[WC] HfTi3Si4 (P21/m), +1.5% biaxial strain in the (001) plane: density of states N(E) averaged over approximately EF ± 0.4 eV = 0.420 states/eV per atom
[r2SCAN meta-GGA] WMoSi2C4 (P3m1), P3m1 order with 10% unlike pairs: density of states N(E) averaged over approximately EF ± 0.4 eV = 0.356 states/eV per atom
[GGA-PBE] TiPtSi2 (Pmmm), -1.2% uniaxial strain along [010]: density of states N(E) averaged over approximately EF ± 0.4 eV = 0.556 states/eV per atom
[AM05] cementite-type Pd3P, +1.6% uniaxial strain along [010]: density of states N(E) averaged over approximately EF ± 0.4 eV = 0.385 states/eV per atom